{"formula": "amorphous InGaZnO4", "case": "O atom (neighbours Ga at 1.88 Å (which has 4 O), Zn at 1.94 Å (4 O), In at 2.09 Å (4 O), Zn at 2.44 Å (5 O); 3.27 Å from the defect) at interstitial H (charge -1; as H on metal; nearest metals In at 1.8 Å, In at 2.0 Å, Ga at 2.7 Å, Zn at 2.7 Å and Zn at 3.0 Å)", "xc": "LAK ΔSCF on r2SCAN geometries", "remark": "not checked against measurements; a learned potential made the glass; usually not the lowest form at this charge; includes a lasting rearrangement of the glass; without the cell's charged background, about 0.2 eV higher per unit of positive charge", "O 1s core-level binding energy shift relative to the O average in the defect-free film [eV]": 0.22}
{"formula": "gaseous Si(NMe2)3(NEtMe)", "case": "name: tris(dimethylamino)(ethylmethylamino)silane", "xc": "ωB97X-D3(BJ)", "ZPE correction [eV]": 9.890}